Calculations on TiZrBa2O6 in Pmm2 (in the Pb2ZrTiO6 lattice) with PBE (remark: doubtful) yield a mean distance from the Ba site to its 4 nearest neighbours of 2.787 Å.